With r2SCAN, we obtain for Hg3MgSe3Te [No. 156] (-1.5% (11-20) biaxial strain) an E(ε) − E(0) of 2.541 meV atom⁻¹ and a direction-averaged in-plane stress σ_ip (positive for tension) of -0.890 GPa. Calculations on zinc metasilicate [No. 155] (under biaxial strain of -1.5% in the (0001) plane, other dimensions fixed) with rigid-ion Morse (force field) yield an E(ε) − E(0) of 7.077 meV atom⁻¹ and a direction-averaged in-plane stress σ_ip (positive for tension) of -8.786 GPa. With SG4, we obtain for As3Ga4In3Sb4 [No. 160] (+3.6% (0001) biaxial strain) an E(ε) − E(0) of 21.90 meV atom⁻¹ and a direction-averaged in-plane stress σ_ip (positive for tension) of 3.281 GPa. With GAM, we obtain for In4GaSb2As3 [Cm] (+1% biaxial strain in the (100) plane) an E(ε) − E(0) of 1.513 meV atom⁻¹ and a direction-averaged in-plane stress σ_ip (positive for tension) of 0.794 GPa.